DFT results

Ta2RuN3 (P-62m, hexagonal) by PBE -> c-axis resistivity scaling figure of merit (ρ0λ) 9.933 10⁻¹⁶ Ω m²